{"compound": "PbO", "space_group": "R-3", "method": "SCAN", "net magnetization [μ_B/atom]": 0.0}